Calculated properties

N interstitial near the amorphous Al2O3/amorphous InGa3Zn2O8 interface (0.7 Å into the amorphous InGa3Zn2O8 from interface 2, bonded to 1 In + 2 O at charge +3, bonded to 1 Ga + 1 O + 2 Zn at charge -1, Fermi level at the VBM of amorphous InGa3Zn2O8, against N2 molecules) was studied in HSE06 (remark: one site in one model; not checked against measurements), where its ΔEf, charge state 0 equals 3.10 eV and its ΔEf, charge state -1 equals 6.28 eV.

Al(C2H5)F* on Al-terminated D0₂₃ (tI16) ZrAl3(110) was studied in RPBE//rev-vdW-DF2 (remark: the same calculation in rev-vdW-DF2 missed its lab check), where its E_f (vs. Al(s), CH4(g), HF(g), H2(g)) equals -0.43 eV.

Within optB88-vdW//rev-vdW-DF2, Hf(HF)NF2 on Hf/N-terminated HfN(100) (remark: the same calculation in rev-vdW-DF2 missed its lab check) is found to have an E_f (vs. Hf(s), HF(g), NH3(g), H2(g)) of -6.38 eV.

Within rev-vdW-DF2, C2H5 adsorbed on Al-terminated Al3Ta(110) precovered with 4.3 C2H5 per nm² (1.4 nm² cell) (remark: this method missed its lab check on clean surfaces) is found to have an E_f (vs. CH4(g), H2(g)) of 1.41 eV and a change in adsorption energy relative to the clean surface (positive = weaker binding) of 0.41 eV.

CH3C(O)2CHC(CH2)O on Rh(100) was studied in rev-vdW-DF2 (remark: this method missed its lab check), where its ΔE_form with CH4, H2O and H2 gases as the energy reference equals 4.51 eV.

atomic Si adsorbed on Si-terminated tetragonal WSi2(112) precovered with 12.9 O per nm² (1.24 nm² cell) was studied in optB88-vdW//rev-vdW-DF2 (remark: the same calculation in rev-vdW-DF2 missed its lab check on clean surfaces; the surface itself rearranges; the layer rearranges into a higher form than its reference, and a lower one may exist; may include a further rebuilding of the surface), where its E_f (vs. SiH4(g), H2(g)) equals 1.04 eV and its change in adsorption energy relative to the clean surface (positive = weaker binding) equals 1.03 eV.

Within r2SCAN, H_i defect near the interface of nitrided SiO2 on the (11-20) face of 4H-SiC (3.7 Å into the 4H-SiC from interface 1, bonded to 1 C + 1 Si at charge +1, bonded to 3 Si at charge -1, Fermi level at the VBM of 4H-SiC, against H2 molecules) (remark: one site in one model; not checked against measurements) is found to have a ΔEf, charge state +1 of 0.93 eV, a ΔEf, charge state 0 of 2.91 eV and a ΔEf, charge state -1 of 3.83 eV.

CH3O on CH2CHCH2-precovered Mo(321) (2.7 CH2CHCH2/nm²) (1.11 nm² cell) was studied in optB88-vdW//rev-vdW-DF2 (remark: the same calculation in rev-vdW-DF2 missed its lab check on clean surfaces; the layer rearranges into a higher form than its reference, and a lower one may exist), where its ΔE_form with CH4, H2O and H2 gases as the energy reference equals -0.64 eV and its change in adsorption energy relative to the clean surface (positive = weaker binding) equals 0.28 eV.